Simulation summary

Sc3Pd2PtGa3 [P-62m]; DFT-r2SCAN; electron occupation of the 3d subshell per scandium atom 1.8; barycentre of the filled part of the Sc 3d band referenced to the Fermi energy -2.19 eV; electron occupation of the 4d subshell per palladium atom 9.2; barycentre of the filled part of the Pd 4d band referenced to the Fermi energy -3.71 eV; electron occupation of the 5d subshell per platinum atom 8.9; barycentre of the filled part of the Pt 5d band referenced to the Fermi energy -3.82 eV
Au2ZnIn [P2_1/m]; DFT-r2SCAN; electron occupation of the 5d subshell per gold atom 9.7; barycentre of the filled part of the Au 5d band referenced to the Fermi energy -4.94 eV; electron occupation of the 3d subshell per zinc atom 10; barycentre of the filled part of the Zn 3d band referenced to the Fermi energy -7.77 eV; electron occupation of the 5s subshell per indium atom 1.4; barycentre of the filled part of the In 5s band referenced to the Fermi energy -5.29 eV
Sr2Au3Zn5 [Ibam]; DFT-r2SCAN; electron occupation of the 5d subshell per gold atom 9.8; barycentre of the filled part of the Au 5d band referenced to the Fermi energy -4.85 eV; electron occupation of the 3d subshell per zinc atom 10; barycentre of the filled part of the Zn 3d band referenced to the Fermi energy -7.50 eV
CaLa12In3 [P4/mmm]; DFT-r2SCAN; electron occupation of the 5d subshell per lanthanum atom 2.3; barycentre of the filled part of the La 5d band referenced to the Fermi energy -0.94 eV; electron occupation of the 4f subshell per lanthanum atom 0.1; barycentre of the filled part of the La 4f band referenced to the Fermi energy -0.67 eV; electron occupation of the 5s subshell per indium atom 1.2; barycentre of the filled part of the In 5s band referenced to the Fermi energy -5.14 eV
Er2(C2O4)(HPO3)2·4H2O [P-1]; DFT-r2SCAN; electron occupation of the 3p subshell per phosphorus atom 1.4; VBM-referenced center of mass of the occupied P 3p partial DOS -4.99 eV; electron occupation of the 2p subshell per oxygen atom 4.9; VBM-referenced center of mass of the occupied O 2p partial DOS -2.82 eV
Hf2CTe [P6_3/mmc]; DFT-r2SCAN; electron occupation of the 5d subshell per hafnium atom 3.0; electron occupation of the 2p subshell per carbon atom 3.4; barycentre of the filled part of the C 2p band referenced to the Fermi energy -3.91 eV; electron occupation of the 5s subshell per tellurium atom 1.6; barycentre of the filled part of the Te 5s band referenced to the Fermi energy -12.83 eV; electron occupation of the 5p subshell per tellurium atom 4.4
LiIn2TiCl6 [P-1]; r2SCAN+U; electron occupation of the 5s subshell per indium atom 2.0; VBM-referenced center of mass of the occupied In 5s partial DOS -2.28 eV; electron occupation of the 5p subshell per indium atom 0.7; electron occupation of the 3d subshell per titanium atom 2.4; VBM-referenced center of mass of the occupied Ti 3d partial DOS -2.67 eV; electron occupation of the 3p subshell per chlorine atom 5.5
Li2Ni3O6 [P-1]; r2SCAN+U; electron occupation of the 3d subshell per nickel atom 8.0; VBM-referenced center of mass of the occupied Ni 3d partial DOS -3.95 eV; electron occupation of the 2p subshell per oxygen atom 5.0; VBM-referenced center of mass of the occupied O 2p partial DOS -3.61 eV
Y2Cu3AuAl4 [P-4m2]; DFT-r2SCAN; electron occupation of the 4d subshell per yttrium atom 2.2; barycentre of the filled part of the Y 4d band referenced to the Fermi energy -2.11 eV; electron occupation of the 3d subshell per copper atom 9.7; barycentre of the filled part of the Cu 3d band referenced to the Fermi energy -3.53 eV; electron occupation of the 5d subshell per gold atom 9.6; barycentre of the filled part of the Au 5d band referenced to the Fermi energy -5.65 eV
VAl12 [Im-3]; DFT-r2SCAN; electron occupation of the 3d subshell per vanadium atom 4.2; barycentre of the filled part of the V 3d band referenced to the Fermi energy -1.60 eV; electron occupation of the 3p subshell per aluminum atom 2.1; barycentre of the filled part of the Al 3p band referenced to the Fermi energy -3.95 eV
Ag2Cr2PS6 [C2/m]; DFT-r2SCAN; electron occupation of the 4d subshell per silver atom 9.8; VBM-referenced center of mass of the occupied Ag 4d partial DOS -4.18 eV; electron occupation of the 3d subshell per chromium atom 4.8; VBM-referenced center of mass of the occupied Cr 3d partial DOS -2.72 eV; electron occupation of the 3p subshell per phosphorus atom 2.7; electron occupation of the 3p subshell per sulfur atom 4.6
BaAg2SnAs [I4mm]; r2SCAN+rVV10; electron occupation of the 5p subshell per tin atom 3.3; barycentre of the filled part of the Sn 5p band referenced to the Fermi energy -2.62 eV; electron occupation of the 4s subshell per arsenic atom 1.8; barycentre of the filled part of the As 4s band referenced to the Fermi energy -11.00 eV; electron occupation of the 4p subshell per arsenic atom 4.2; barycentre of the filled part of the As 4p band referenced to the Fermi energy -3.00 eV
Zn2In2Sn [P2/m]; DFT-r2SCAN; electron occupation of the 5s subshell per tin atom 1.6; barycentre of the filled part of the Sn 5s band referenced to the Fermi energy -6.88 eV; electron occupation of the 5p subshell per tin atom 2.7; barycentre of the filled part of the Sn 5p band referenced to the Fermi energy -3.09 eV
Cr7Se8 [C2/m]; DFT-r2SCAN; electron occupation of the 3d subshell per chromium atom 4.8; barycentre of the filled part of the Cr 3d band referenced to the Fermi energy -2.49 eV; electron occupation of the 4p subshell per selenium atom 4.7; barycentre of the filled part of the Se 4p band referenced to the Fermi energy -4.12 eV
RbCaPS4 [P2_1/m]; r2SCAN+rVV10; electron occupation of the 4p subshell per rubidium atom 6.0; VBM-referenced center of mass of the occupied Rb 4p partial DOS -10.04 eV; electron occupation of the 3p subshell per phosphorus atom 2.8; electron occupation of the 3p subshell per sulfur atom 4.8; VBM-referenced center of mass of the occupied S 3p partial DOS -1.93 eV
UFe2Si2 [I4/mmm]; DFT-r2SCAN; electron occupation of the 3p subshell per silicon atom 2.9; barycentre of the filled part of the Si 3p band referenced to the Fermi energy -3.34 eV